In7NP6 [I-4m2]; r²SCAN; lowest optical phonon at the zone centre (negative if imaginary) 42.53 cm⁻¹
A15 V₃Ir [Pm3̄n]; r²SCAN; lowest optical phonon at the zone centre (negative if imaginary) 139.0 cm⁻¹
Pt5 Ti1 [Cmmm]; r²SCAN; lowest optical phonon at the zone centre (negative if imaginary) 91.79 cm⁻¹
zinc oxide (ZnO) [P6₃mc]; r²SCAN; lowest optical phonon at the zone centre (negative if imaginary) 30.59 cm⁻¹